Task: estimate the r2SCAN meta-GGA result for Rb2BaTa2O7 in I4/mmm.
Answer: energy offset between the first and second valence bands 0.00 eV